{"compound": "α-cristobalite SiO2(101) with 4.9 single silanols per nm²", "system": "band of the O-H stretch of weakly hydrogen-bonded OH bonded to Si (one mode per cell) at the reacting site after the step Si-O-H* + HfCl4 → Si-O-HfCl3* + HCl (earlier: SiCl4 binds at O-H and loses Cl as HCl, then H2O replaces the grafted group's Cl with OH, releasing HCl (three times)), 1.6 nm² cell", "method": "r²SCAN+rVV10", "remark": "not checked against measurements; the product may have lower forms", "absolute IR intensity A per cell (E-field perpendicular to the surface) [km/mol]": 110}